{"formula": "Ni7Pt24Bi", "sg": "Pm-3m", "xc": "r2SCAN", "formation energy [eV per atom]": -0.1}
{"formula": "Ba2NiNbO6", "sg": "P63/mmc", "case": "neutral O vacancy", "xc": "r2SCAN+U", "change of the net moment by a vacancy [μB]": 0.00}
{"formula": "N4OTi5", "sg": "#71", "xc": "r2SCAN", "surface energy of the lowest termination of the easiest face [J/m²]": 1.35, "work function of the lowest termination of the easiest face [eV]": 2.58}
{"formula": "Co4GaGe3Mg3Sn", "sg": "#129", "xc": "r2SCAN", "largest atomic moment [μB]": 0.87, "magnetisation [T]": 0.00, "size of the spin polarisation at Fermi level [%]": 0.00, "lead of parallel spins over the best other order [meV per magnetic atom]": -21}
{"formula": "Cr8HgO32Pb7", "sg": "#1", "xc": "r2SCAN", "density [g/cm³]": 6.11, "cohesive energy [eV/atom]": 4.60}
{"formula": "Ba3La2Sb3", "sg": "#193", "xc": "r2SCAN", "density [g/cm³]": 5.70, "energy above competing phases [meV/atom]": 93, "cohesive energy [eV/atom]": 3.84, "states at Fermi level [per eV per atom]": 0.23}
{"formula": "(10-12) B6Hf2Lu surface", "sg": "#166", "xc": "r2SCAN", "work function [eV]": 3.7}
{"formula": "AuGaMg", "sg": "#189", "xc": "r2SCAN", "net magnetic moment [μB per atom]": 0.0}